Simulation summary

Pb5V3O12F [P63/m]
functional: r2SCAN
average Bader volume of Pb: 21.5 Å^3
average Bader volume of V: 7.5 Å^3
average Bader volume of O: 15.5 Å^3
average Bader volume of F: 18.3 Å^3